Computed values

When Mg2Cu3Ge (P63/mmc) is calculated with r2SCAN, for the best-conducting or the mean polarisation (remark: above a zero of ε1 at 1.28 eV that is too damped to count), the Epl of the lowest plasmon mode (best-conducting or average polarization) is 15.12 eV.

When Sc12Ni6Bi (Im-3) is calculated with r2SCAN, for the best-conducting or the mean polarisation (remark: above a zero of ε1 at 0.36 eV that is too damped to count), the Epl of the lowest plasmon mode (best-conducting or average polarization) is 13.58 eV.

We ran r2SCAN, for the best-conducting or the mean polarisation on HfNiBi (F-43m) (remark: above a zero of ε1 at 1.24 eV that is too damped to count) and found that its Epl of the lowest plasmon mode (best-conducting or average polarization) is 14.03 eV.

We ran r2SCAN+rVV10, for the best-conducting or the mean polarisation on La3Ga3Al (Imm2) (remark: above a zero of ε1 at 0.39 eV that is too damped to count) and found that its Epl of the lowest plasmon mode (best-conducting or average polarization) is 12.59 eV.

When Hf4TaN4 (I4/m) is calculated with r2SCAN+rVV10, for the best-conducting or the mean polarisation (remark: above a zero of ε1 at 0.56 eV that is too damped to count), the Epl of the lowest plasmon mode (best-conducting or average polarization) is 19.63 eV.

We ran r2SCAN+rVV10, for the best-conducting or the mean polarisation on Hf2NbTc3 (P4/mmm) (remark: above a zero of ε1 at 1.55 eV that is too damped to count) and found that its Epl of the lowest plasmon mode (best-conducting or average polarization) is 11.92 eV.

We ran r2SCAN, for the best-conducting or the mean polarisation on Sr4PtCu3 (Pmm2) and found that its Epl of the lowest plasmon mode (best-conducting or average polarization) is 6.52 eV.

When SmPdGa3 (I-4m2) is calculated with r2SCAN, for the best-conducting or the mean polarisation (remark: above a zero of ε1 at 1.58 eV that is too damped to count), the Epl of the lowest plasmon mode (best-conducting or average polarization) is 14.52 eV.